{"compound": "amorphous TiSi2O6", "system": "one H2O molecule, at one cell's bottleneck, in a ring of 1 Ti, 5 Si and 6 O atoms, centred 1.7 Å from the nearest atom of the undisturbed glass, closest contact H to O 1.68 Å", "method": "r²SCAN+rVV10", "remark": "not checked against measurements; a learned potential made the glass", "E_a for permeation (highest transition state on the easiest route through the glass vs. the free gas) [eV]": 0.27, "E_TS − E_min for diffusion (TS: highest point of the easiest path through the glass, min: lowest-energy site) [eV]": 1.18, "change in the permeation barrier due to zero-point motion [eV]": 0.12}